We ran r²SCAN on a complex of interstitial hydrogen and silicon-site magnesium in 4H-SiC (4H polytype, charge 0, C1 but nearly Cs symmetry, atom: the defect's H, with 1 C and 1 Mg as neighbours) (remark: a nearby empty level may soften the modes too much) and found that its highest local vibrational mode (LVM) frequency with only this atom allowed to move is 3102 cm⁻¹, its Einstein-oscillator wavenumber ν̃_E for one atom vibrating along its second-stiffest axis in an otherwise rigid lattice is 1090 cm⁻¹ and its single-atom vibrational frequency in the softest direction with all other atoms frozen is 654 cm⁻¹.